Simulation summary

* tetragonal (P42/nmc) ZrO2 with K on 6.25% of the cation sites and compensating vacancies on 4.69% of the O sites, stress-free, one quasi-random Zr30K2O61 cell: r2SCAN+rVV10 (remark: the tetragonal cell is distorted, and is tetragonal only on average; nearer to cubic than to tetragonal) average QTAIM atomic charge of K 0.82 e, average QTAIM atomic charge of Zr 2.69 e, average QTAIM atomic charge of O -1.35 e